Compound & Symmetry & System & Functional & Remark & Result \\
\hline
Mo(NH3)(CO)5 adsorbed on Mo/N-terminated β-Mo2N(001) & - & - & r2SCAN+rVV10//rev-vdW-DF2 & the same calculation in rev-vdW-DF2 missed its lab check & formation energy w.r.t. Mo(s) + CH4(g) + H2O(g) + NH3(g) + H2(g) 6.07 eV \\
aqueous Y-O scission with H2O2 as the etching species (no O-O cleavage, Y(OH)2(H2O)-OY(OH)2(H2O) cluster for Y2O3) & - & 3 further explicit waters, etchant at 1 mol/L, a path on which the metal first binds the new group & LC-ωPBE-D3(BJ)/SMD//B3LYP-D4 & this method missed its lab check; the metal has fewer neighbors than in many solids, so may react far more easily than its film; the metal may hold too few waters; ωB97M-V's barriers on metals are below measured ones; forms with a further bridge, which can be much lower, were left out & activation free energy at 25 °C (largest rise from the reactants or any earlier minimum) 49.6 kJ/mol; log10 of the reaction rate per bond in 1/s from the Eyring equation at 25 °C with 1 M etchant 4.1 \\
gallium nitride & - & pair made of a Ge substitutional on Ga and a Ga vacancy defect (Ge_Ga–Vac_Ga), charge +1, spin 3/2, about C1 symmetry, nucleus: Ge with 4 N at 1.81 to 1.90 Å, part of the defect, 5.13 Å from the atom with the most spin & HSE & the ground state is unsure; the isotropic part lacks core polarization & germanium-73 hyperfine tensor eigenvalue closest to zero 0.80 MHz; ⁷³Ge hyperfine principal value A_2 (ordered by magnitude) 0.83 MHz; largest-magnitude principal value of the ⁷³Ge hyperfine tensor 0.85 MHz \\
an isolated pair of neutral Cu and Ga atoms & - & lowest electronic state found, relative to the separate atoms & scalar-relativistic ωB97M-V & not checked against measurements & interaction potential at an internuclear distance of 0.25 Å 9295.0 eV; interaction potential at an internuclear distance of 0.3 Å 6071.4 eV; interaction potential at an internuclear distance of 0.35 Å 4104.5 eV; interaction potential at an internuclear distance of 0.4 Å 2761.3 eV; interaction potential at an internuclear distance of 0.45 Å 1918.8 eV; interaction potential at an internuclear distance of 0.5 Å 1380.2 eV \\
β-gallium oxide & #12 & N interstitial defect (N_i), charge +2, C1 symmetry, local vibrational mode: the 2nd highest of 2 & PBEsol at r2SCAN's lattice & its lab check passed, but had no case like this & harmonic wavenumber ν̃ 957 cm⁻¹ \\
the gas-phase dissociation c-C4H2F6⁺ (rearranged) → C4H2F5⁺ (SMILES F[C]1CC(F)(F)C1(F)F) + F & - & parent molecule: 1,1,2,2,3,3-hexafluorocyclobutane & ωB97M-V//ωB97X-D3(BJ) & not checked against measurements & dissociation energy D_0 3.18 eV \\
a free-standing (210) film of 16 cation layers cut from rock salt (Fm-3m) MgO & - & 2×1 cell, with 2 HF taken up on each face per 39 Å² cell & r2SCAN+rVV10 & the same calculation in HSE06 missed its lab check; sensitive to the arrangement of H; the k-mesh can miss a band edge & ionisation energy from the bulk band edge (mean of both faces) 6.39 eV \\
silicon & - & Cd substitutional (Cd_Si), charge +1, spin 3/2, about Td symmetry & PBEsol on HSE06 geometries & - & net unpaired spin on all cadmium atoms combined 0.27 electrons; net unpaired spin on all silicon atoms combined 2.73 electrons \\